Simulation summary

Crystal & System & Theory & Remark & Number of contacts per unit area between film O and electrode Pt atoms [per nm²] & d$_{min}$(O_film–Pt_electrode) [Å] & avg. contact length, film O to electrode Pt [Å] & Number of contacts per unit area between film Hf and electrode Pt atoms [per nm²] & d$_{min}$(Hf_film–Pt_electrode) [Å] & avg. contact length, film Hf to electrode Pt [Å] \\
\hline
a shorted capacitor of polar (Pca21) Hf0.5Zr0.5O2 (111) between Pt(111) electrodes & 6 cation planes thick, ordered alloy, fcc Pt strained to fit the film, abrupt single-domain model, polarization counted from cubic fluorite, with 1/2 O added for each outermost cation at its top interface, polarized toward the top interface, at the interface that the polarization points toward & r2SCAN+rVV10 & not checked against measurements; an electrode reconstructed; the film became distorted at an interface; the film reconstructed here & 8.8 & 1.96 & 2.04 & 13.3 & 3.14 & 3.51 \\